DFT results

With r²SCAN, we obtain for zirconium in fcc copper at the (111)/($\bar{1}$$\bar{1}$5)[1$\bar{1}$0] asymmetric tilt boundary (Σ = 9) (most favorable segregation site, 1 solute per 1.00 nm²) a shortest Zr-Cu distance from the solute of 2.59 Å, a net atomic charge of the Zr solute (Bader) of 1.56 e and a Voronoi volume of the Zr solute of 14.1 Å^3.